First-principles data

initially bare MgO(100), then modified (O replaced by 2 F: 2.8 per nm²), recoil ejection of MgF4 from the surface, kick along the outward normal to the group MgF4 as a whole with ligands that it shared with its neighbours, which has 4 F-Mg bonds to the surface and whose Mg is outermost, 1.41 nm² cell at 0 K, one trajectory after a recoil of 17.76 eV by r²SCAN molecular dynamics (remark: the fragment may still share charge with the slab where its flight was stopped) -> outward normal displacement Δz of MgF4 at 8.98 fs 0.510 angstrom, outward normal displacement Δz of MgF4 at 19.59 fs 1.07 angstrom, outward normal displacement Δz of MgF4 at 28.74 fs 1.51 angstrom, outward normal displacement Δz of MgF4 at 40.22 fs 2.01 angstrom, outward normal displacement Δz of MgF4 at 54.34 fs 2.58 angstrom
4H-SiC (P63mc), vanadium (V, which isn't a vacancy) on Si's site next to a vacancy of C, in its lowest form at each charge by HSE06 (remark: not checked against measurements) -> algebraically smallest eigenvalue of Pij, the elastic dipole tensor, in the +1 charge state with EF at the valence-band edge (positive if the crystal expands) -4.2 eV, P2 (principal elastic dipole components ordered P1 ≤ P2 ≤ P3, positive = expansive), q = +1, EF = E_VBM 2.7 eV, P1 in the +1 charge state for EF = Ev (elastic dipole principal values ordered P1 ≥ P2 ≥ P3, positive for dilatation of the crystal) 2.7 eV